DFT results

According to DFT-r2SCAN, V_{Al}⁰ in AlSc2Y (P4/mmm) (32-atom supercell, elemental reference states) has a formation energy of 3.43 eV.

According to DFT-HSE06, a neutral Zn interstitial in Sr2AgZn4Ga3 (P-4m2) (30-atom cell, from the pure elements) (remark: doubtful: it includes the strain energy of another functional's geometry) has a formation energy of 1.69 eV.

At the PET-OMat-S (machine-learned potential) level, V_{Cr}⁰ in AuCr4InS8 (F-43m) (28-atom supercell, elemental reference states) shows a formation energy of 3.30 eV.

According to SevenNet-l3i5 (machine-learned potential), C_{i}⁰ in AlTi2Zn (P4/mmm) (32-atom supercell, elemental reference states) has a formation energy of -0.51 eV.